gaseous BClBr⁺, singlet, cation of: bromochloroboron by ωB97X-D3(BJ) => q_Hirshfeld(B) 0.38 e, q_Hirshfeld(Cl) 0.27 e, q_Hirshfeld(Br) 0.35 e